Computed values

Compound & System & Theory & Remark & Solute segregation energy from its most stable site in bulk Cu to the most favourable segregation site (negative for exothermic segregation) [eV] \\
\hline
nickel impurity at a Σ13 (431)/[-111] symmetric tilt grain boundary in face-centered cubic copper & solute coverage of 1.02 nm⁻² & r2SCAN & this method missed its lab check; the solute's site lies off the boundary plane & 0.02 \\